DFT results

ωB97X-D3(BJ) run on saddle point of the gas-phase protolysis reaction WOCl4 + CH3C(O)OH → WO(CH3C(O)O)Cl3 + HCl, singlet pathway finished: bond-forming H···Cl distance = 1.29 angstrom, MBO(H···Cl) for the bond being formed = 0.95